Computed values

Compound  Space group  Case  Theory  Result
half-Heusler LiZnSb  -  -  r2SCAN meta-GGA  static dielectric constant 18.2
TiSe3  Pmmn, orthorhombic  temperature: 600, doping: 21  scattering in proportion to the density of states in r2SCAN with spin-orbit coupling  Seebeck coefficient with 10²¹ electrons per cm³ at 600 K, with scattering in proportion to the density of states -82 μV/K; Seebeck coefficient with 10²¹ holes per cm³ at 600 K, with scattering in proportion to the density of states 52 μV/K